{"compound": "ThCr2Si2-type LaCo2Si2", "space_group": "#139", "method": "r²SCAN", "formation energy [eV/atom]": -0.65}
{"compound": "Ga2Ti2O7", "space_group": "C2/m", "method": "r²SCAN", "formation energy [eV/atom]": -2.74}